DFT results

PET-OMAD-S (machine-learned potential) predicts that MgAlGaSe4 (space group P2, monoclinic) (2/2 superlattice) has a bulk modulus B0 of 40 GPa. PET-OMat-S (machine-learned potential) predicts that ordered Zr0.5Ti0.5Al3 (space group I4mm, tetragonal) (1/1 superlattice) has a Debye temperature ΘD from the average sound velocity of 575.6 K. HSE06+BSE gives CsRbC2N2 (space group Pm, monoclinic) (1/1 superlattice) a lowest direct exciton binding energy of 2.567 eV, a lowest optically allowed excitonic transition energy of 4.530 eV, an E_onset (α = 10 μm⁻¹) of 4.481 eV, a power reflection coefficient at 589 nm of 6.464 % and an optical constant n at 589 nm of 1.682. r2SCAN meta-GGA gives BaAuP (space group I-4m2) a V/N of 25.8 Å³ per atom. r2SCAN meta-GGA gives CoNiAlSi2 (space group P2/m, monoclinic) (1/1 superlattice) a density of electronic states g(E) within roughly 0.4 eV on either side of the Fermi level of 0.229 states/eV per atom. HSE06 hybrid DFT predicts that TaNb2In (space group P2/c, monoclinic) (2/2 superlattice) has a V/N of 19.5 Å³ per atom. RPA@r2SCAN predicts that MgAs2 (space group I4122, tetragonal) has a formation energy from the elements of -0.43 eV atom⁻¹. r2SCAN meta-GGA gives K2TaNbO6 (space group R3m, rhombohedral) (2/2 superlattice) (remark: doubtful) a hole conductivity effective mass (directional harmonic mean) of 1.496 m₀.